r2SCAN+rVV10 gives PbSnTe2 (space group P4/mmm) a crystal density of 7.31 g cm⁻³ and a cohesive energy of 3.27 eV per atom.